At the DFT (PBEsol) level, helium in an interstitial position in 4H-carborundum (in the lowest form on its migration path) (remark: a rival form or path lies close; not checked against measurements) shows a lowest eigenvalue of the elastic dipole tensor in charge state 0 (positive for lattice expansion) of 3.3 eV, an intermediate eigenvalue of the elastic dipole tensor in charge state 0 (positive for lattice expansion) of 5.3 eV and a largest principal value of the elastic dipole tensor in charge state 0 (positive for lattice expansion) of 5.3 eV.
At the CCSD(T)//ωB97X-D3(BJ) level, gaseous RuF2(CO)2 (name: dicarbonyldifluororuthenium) (remark: not checked against measurements) shows a vertical detachment energy (VDE) of the anion of 4.51 eV.
According to r2SCAN on HSE06 geometries, antimony at the silicon position in beta-trisilicon tetranitride (charge 0, spin 1/2, about Cs symmetry, nucleus: N with 2 Si at 1.67 to 1.70 Å and 1 Sb at 2.03 Å, 2.03 Å from the atom with the most spin, mean of 2 alike) (remark: this charge is never the stable one) has a CQ(¹⁴N) of -1.98 MHz and a local spin population from Voronoi analysis of 0.214 electrons.
According to transition-state theory on optB88-vdW//r2SCAN+rVV10, the reaction OH* + ethanedithiol → C2H5S2* + H2O (ethanedithiol = 1,2-ethanedithiol) on amorphous SiO2 film surface with an areal OH density of 4.1/nm² (1.45 nm² cell, gas at 10 Pa) (remark: r2SCAN+rVV10 missed its lab check on sticking probabilities; one patch of a glass that a learned potential made; the slab has a lower form) has an Arrhenius parameter Ea for the rate constant from the adsorbed state at 250 °C of 1.71 eV, a lg(k/s⁻¹) for the reaction starting from the adsorbed state, 250 °C of -6.1, a log10 of the reverse rate constant in s⁻¹ at 250 °C of 2.0 and a log10 of the reaction probability per surface collision at 250 °C of -13.3.
At the r2SCAN+rVV10 level, the reaction acetone → C3H5O* + H* (by C-H scission) on bare Mo(110) (1.12 nm² cell) (remark: this method missed its lab check on barriers; the adsorbed molecule has a nearly broken bond) shows a barrier height measured from the adsorbed state of 0.41 eV.
At the DD-PBE0 on HSE06 geometries level, titanium in an interstitial position in GaN (gallium(III) nitride) (charge +3, spin 1/2, about Cs symmetry, nucleus: Ti with 6 N at 1.83 to 2.68 Å and 5 Ga at 2.46 to 2.58 Å, part of the defect and with the most spin) (remark: transition-metal guests' couplings missed their lab check; the orbital term is left out, and may be large) shows an axial component of the ⁴⁷Ti hyperfine tensor, (A∥ − a_iso)/2 of 14.3 MHz.
At the hybrid DFT (HSE06) level, a stack of HfO2/SiO2 on Si(001) (model 2) (interface 4, the lower (001) face of Si against SiO2) (remark: one small model of the interface; this method missed its lab check) shows a hole barrier from Si into amorphous SiO2 (VBM of Si minus VBM of amorphous SiO2) of 3.72 eV and a conduction band edge offset between Si and amorphous SiO2 (positive when the Si edge is lower) of 2.63 eV.
According to r2SCAN+rVV10, a C atom (bonded to 3 H and S) of intact adsorbed MeSH on pristine NiSi(010) in the Pnma setting with b as the smallest lattice parameter (coverage 0.89 per nm²) (remark: the thin slab distorts; the surface is metastable, as it has a lower form; at best metastable, as a reacted form is lower) has a C–H bond length of 1.09 Å, a C–S bond length of 1.82 Å and a vertical distance above the highest heavy atom of the adsorbate-free surface of 3.2 Å.